ordered GaSe0.5S0.5, nanosheet, two monolayers in the same orientation, selenium above gallium by PBE+D3(BJ) -> interlayer binding energy of the bilayer 0.284 J/m^2
InSbSeTe2, nanosheet, two monolayers in the same orientation, tellurium above indium by PBE+D3(BJ) -> interlayer binding energy of the bilayer 0.405 J/m^2
PtS2, nanosheet, untwisted bilayer, S over a subsurface S site of the other layer by rev-vdW-DF2 -> interlayer binding energy of the bilayer 0.378 J/m^2
O2Pt, nanosheet, untwisted bilayer, O over a subsurface O site of the other layer by MACE-MPA-0+D3(BJ) (machine-learned potential) -> interlayer binding energy of the bilayer 0.630 J/m^2